Calculated properties

compound, symmetry, system, functional, remark, result
wurtzite beryllia, P6_3mc, Mo-for-Be substitution, r2SCAN with HSE06 band edges, less sure for a partly filled d or f shell; an unsure finite-size correction; the carriers may be the host's own; a charge may not be stable; the host's gap may be too narrow, transition level above valence band (+4/+3) 0.67 eV; transition level below conduction band (+4/+3) 8.89 eV
bare anatase TiO2(101), -, "C atom (in C5HF6O2; bonded to H and 2 C) of reacted hexafluoroacetylacetone (enol) (split into C5HF6O2 (on Ti) and H (on O)), coverage 0.86 per nm²", r2SCAN ΔSCF on r2SCAN+rVV10 geometries, not checked against measurements; other products may be lower, core-level C 1s binding-energy shift (relative to C bonded to H and 2 C in gaseous Hhfac) -1.53 eV; initial-state part of the C 1s shift (relative to C bonded to H and 2 C in gaseous Hhfac) -0.10 eV; final-state (screening) part of the C 1s shift (relative to C bonded to H and 2 C in gaseous Hhfac) -1.43 eV
amorphous In-Ga-Zn oxide (In:Ga:Zn = 2:1:3), -, "O atom (of a hydroxyl; neighbours Zn at 1.89 Å (which has 4 O), Zn at 2.04 Å (5 O), In at 2.30 Å (6 O); H at 0.970 Å; 0.97 Å from the defect) at interstitial H (charge +1; as a hydroxyl; nearest metals Zn at 2.3 Å, Zn at 2.4 Å, Ga at 2.5 Å, In at 2.9 Å and In at 2.9 Å)", LAK ΔSCF on r2SCAN geometries, "a learned potential made the glass; without the cell's charged background, about 0.2 eV higher per unit of positive charge", core-level O 1s binding-energy shift (relative to its element's mean in the defect-free film) 1.64 eV
elementary step AlH2Cl* → AlHCl* + H* on the Al-terminated (110) surface of γ-TiAl, -, -, RPBE//rev-vdW-DF2, -, energy of the transition state relative to the gas-phase reactant -1.44 eV